DFT results

gaseous PdF2 was studied in PBE0-D3(BJ) (remark: spin-orbit coupling is treated only roughly; a ground state's spin is unsure), where its Pd-F bond length (central atom to ligand) equals 1.864 Å, its q_IAO of the central Pd equals 1.16 e and its Bader partial charge on the Pd centre equals 1.17 e.